Computed values

HfGeTe$_{4}$ (Cmc2$_{1}$) by r²SCAN+rVV10 => density 7.10 g/cm3, cohesion energy 3.99 eV per atom [experiment: density 7.35 g/cm³ (orthorhombic, 113 K, X-ray density)]
Na$_{2}$SnSe$_{3}$ (P2$_{1}$/c) by r²SCAN+rVV10 => density 4.07 g/cm3, energy relative to the most stable decomposition products 28 meV/atom, cohesion energy 3.23 eV per atom [experiment: Na2SnSe3 (orthorhombic): density 3.86 g/cm³ (single crystal, calculated from X-ray cell)]
MoAl$_{5}$ (P6$_{3}$22) by r2SCAN => density 4.22 g/cm3, energy relative to the most stable decomposition products -15 meV/atom, cohesion energy 4.20 eV per atom, Fermi-level density of states 0.16 per eV per atom [experiment: MoAl5 (phase not stated): density 3.981 g/cm³ (X-ray)]
LuCuSe2 (P3m1) by r²SCAN+rVV10 => density 7.52 g/cm3, cohesion energy 4.88 eV per atom [experiment: LuCuSe2 (trigonal, P-3): density 7.35 g/cm³ (X-ray)]
B1 SrTe by r²SCAN+rVV10 => density 4.83 g/cm3, energy relative to the most stable decomposition products -338 meV/atom, cohesion energy 4.26 eV per atom [experiment: density 4.83 g/cm³ (rock-salt), cohesive energy 165 kcal/mol]
VRe (Pm-3m) by r2SCAN => density 14.28 g/cm3, cohesion energy 6.55 eV per atom, Fermi-level density of states 0.43 per eV per atom
Cs2Ga18Se19 (P-6) by r²SCAN+rVV10 => density 4.11 g/cm3, energy relative to the most stable decomposition products 37 meV/atom, cohesion energy 3.48 eV per atom, Fermi-level density of states 0.00 per eV per atom
3R-Nb$_{2}$CS$_{2}$ by r²SCAN+D3 => density 5.54 g/cm3, Fermi-level density of states 0.16 per eV per atom
Ca2ScTaO6 (R3) by r2SCAN => density 5.36 g/cm3, cohesion energy 6.80 eV per atom
NdBr$_{3}$ (Cmcm) by r²SCAN+rVV10 => density 5.34 g/cm3, energy relative to the most stable decomposition products -238 meV/atom [experiment: density 5.35 g/cm³ (given as specific gravity)]
TiHO (Pmmn) by rev-vdW-DF2 => density 3.38 g/cm3, energy relative to the most stable decomposition products 230 meV/atom, Fermi-level density of states 0.52 per eV per atom
La3InI3 (Pm-3m) by r²SCAN+rVV10 => density 5.62 g/cm3, energy relative to the most stable decomposition products 7 meV/atom, cohesion energy 4.09 eV per atom, Fermi-level density of states 0.26 per eV per atom
ErAu4 (I4/m) by r2SCAN => density 16.89 g/cm3, energy relative to the most stable decomposition products -23 meV/atom, Fermi-level density of states 0.28 per eV per atom
BaZnSbP (Imm2) by r2SCAN => density 5.57 g/cm3, energy relative to the most stable decomposition products 45 meV/atom, cohesion energy 3.18 eV per atom, Fermi-level density of states 0.09 per eV per atom
MgCd$_{2}$P$_{2}$ (P-3m1) by r2SCAN => density 5.02 g/cm3, energy relative to the most stable decomposition products 59 meV/atom, cohesion energy 2.44 eV per atom
Li$_{2}$B$_{2}$O$_{5}$ (C2) by r²SCAN+rVV10 => density 2.76 g/cm3, energy relative to the most stable decomposition products 116 meV/atom, cohesion energy 5.55 eV per atom
Ca$_{2}$YOF$_{5}$ (Imm2) by PBEsol => density 3.93 g/cm3
LiNiO2 (C2/m) by r2SCAN => density 4.87 g/cm3, energy relative to the most stable decomposition products 6 meV/atom, cohesion energy 4.53 eV per atom [experiment: LiNiO2 (layered, R-3m): density 4.8 g/cm³ (theoretical (crystallographic) density)]
MoPt2-type VPt2 (Immm) by r2SCAN => density 16.95 g/cm3, Fermi-level density of states 0.65 per eV per atom
Nb$_{3}$N$_{5}$ (Cmcm) by r2SCAN => density 5.64 g/cm3, energy relative to the most stable decomposition products -12 meV/atom, cohesion energy 6.48 eV per atom
Mg$_{2}$Rh$_{2}$AgCd (P-3m1) by PBE => density 7.97 g/cm3, energy relative to the most stable decomposition products 1 meV/atom, cohesion energy 3.27 eV per atom, Fermi-level density of states 0.19 per eV per atom
NH$_{4}$GaBr$_{2}$ (P1) by r2SCAN => density 3.04 g/cm3, energy relative to the most stable decomposition products 42 meV/atom, cohesion energy 3.01 eV per atom
Hg$_{3}$V$_{2}$O$_{8}$ (P2$_{1}$/c) by r²SCAN+rVV10 => density 7.06 g/cm3, energy relative to the most stable decomposition products 9 meV/atom, cohesion energy 4.27 eV per atom
BaAuI3 (Cm) by r2SCAN => density 5.19 g/cm3, energy relative to the most stable decomposition products 74 meV/atom, cohesion energy 3.06 eV per atom